formula  case  method  remark  result
amorphous multicomponent oxide with In, Ga and Zn cations in a mole ratio of 1:4:1  O atom (bonded to 1 In, 1 Ga and 1 Zn; 2.84 Å from the defect) at an O vacancy (charge +2; the missing O was bonded to 2 Ga and 1 Zn; nearest metals Ga at 2.2 Å, Zn at 2.5 Å, Ga at 2.9 Å, Ga at 3.0 Å and Ga at 3.2 Å)  LAK on r²SCAN geometries  such values missed their lab check; a learned potential made the glass; includes a lasting rearrangement of the glass  ¹⁷O quadrupolar coupling constant C_Q 4.87 MHz
a-In-Ga-O (cation ratio In:Ga = 1:1)  O atom (bonded to 1 In and 2 Ga; 3.10 Å from the defect) at an O vacancy holding one H (charge +1; as H on metal; the missing O was bonded to 3 In and 1 Ga; nearest metals In at 2.5 Å, In at 2.5 Å, In at 2.7 Å, Ga at 2.7 Å and In at 3.0 Å)  r2SCAN  such values missed their lab check; a learned potential made the glass; includes a lasting rearrangement of the glass  ¹⁷O quadrupolar coupling constant C_Q 5.11 MHz; ηQ 0.42